First-principles data

InGaZnO₄ in a low-density amorphous state at 5.24 g/cm³, O atom (neighbours Ga at 1.87 Å (which has 4 O), Zn at 1.89 Å (4 O), In at 2.12 Å (5 O)), defect-free, quenched sample 1, 1 eV broadening, energy scale calibrated to ZnO's measured peak; r2SCAN with half a core hole (remark: not checked against measurements; a learned potential made the glass); cross section at the 1st of 3 maxima in the O K-edge NEXAFS spectrum: 0.83 Mb; O K-edge absorption cross section at the 2nd of 3 peaks: 1.00 Mb; oxygen K-edge X-ray absorption cross section at peak 3 of 3: 0.45 Mb